We ran DFT-PBE on the (110) surface of Fe4Ni3 in C2/m (11.8 Å film) and found that its vacuum work function is 4.65 eV.